In experiments on NiO (Fm-3m), the ordered moment is 1.8 μB (for Ni, antiferromagnetic). LDA+U gives NiO (I4/mmm) a largest spin moment on one atom of 1.778 μB.
DFT-HSE06 predicts that substitutional C on the O site (site 4 of 5) in CaGe2O5 (P-1) (doped with 10% carbon) (remark: doubtful: two programs disagree under PBEsol) has a largest spin moment on one atom of 1.061 μB.
DFT-r2SCAN gives substitutional Cl on the O site (next to 1 Nb) in Mg3Nb2O8 (C2/m) (1-in-16 replacement) (remark: doubtful: differences from other cells or methods may come from unequal k-meshes, smearings or other settings) a largest spin moment on one atom of 0.384 μB.
HISS predicts that the (101) face of Fe8N (I4/mmm) (d_slab = 16.5 Å) has a largest spin moment on one atom of 3.196 μB.